- SnGe3Si6 [I-4m2]: HSE06 theoretical smallest direct gap 0.867 eV, hole mass (harmonic mean over directions) 0.175 m_e
- CsCl-type MgAu, biaxially strained by +2.25% in the (001) plane: SOGGA theoretical band gap 0.00 eV
- HfNi$_2$Si$_2$ (hafnium nickel silicide) [I4/mmm], under 20 GPa: r2SCAN lattice constant a 3.599 Å, lattice constant c 9.435 Å, density 9.566 g/cm³, mean distance to the nearest neighbour 2.307 Å, shortest distance from Hf to its first shell of neighbours 2.777 Å, longest distance from Hf to its first shell of neighbours 2.967 Å
- NbCu2 [Immm]: PET-MAD-S 1.6 (machine-learned potential) (remark: doubtful: it relaxed to a cell whose proportions differ from the given one's by over 8%) lowest optical phonon at the zone centre (negative if imaginary) 164.1 cm⁻¹
- BiTe$_3$ (bismuth telluride) [P4/mmm]: r2SCAN (remark: without LO-TO splitting) highest zone-center phonon 140 cm⁻¹
- MgHgCdS$_3$ (magnesium mercury cadmium sulfide) [Imm2]: mTASK hole mass (harmonic mean over directions) 0.546 m_e
- Ba2MnZn2P2O2 [I4/mmm]: PBEsol lowest optical phonon at the zone centre (negative if imaginary) 68.88 cm⁻¹
- PbB$_2$GeO$_6$ [R$\bar{3}$]: TM hole mass (harmonic mean over directions) 1.655 m_e
- intermetallic Sc$_3$Pb [P6$_3$/mmc]: PBEsol elastic constant C33 117.6 GPa, elastic constant C44 43.96 GPa, Poisson's ratio (Hill average) 0.289, longitudinal speed of sound in a polycrystal 4.242 km/s, transverse speed of sound in a polycrystal 2.310 km/s, elastic Debye temperature 270.8 K
- ScInAl$_2$N$_4$ (scandium indium aluminum nitride) [P$\bar{4}$m2], under 7.5 GPa: SevenNet-0 (machine-learned potential) volume 12.4 Å³ per atom
- Zn3In3AsP2Te3 [Cm]: HSE06 highest zone-centre vibration of the computed cell 329.2 cm⁻¹, energy of mixing from ZnInAsTe and ZnInPTe in the R3m structure 0.073 meV/atom
- intermetallic CaNi$_2$AgZn$_2$ [P$\bar{3}$m1]: MACE-MPA-0 (machine-learned potential) lowest optical phonon at the zone centre (negative if imaginary) 83.51 cm⁻¹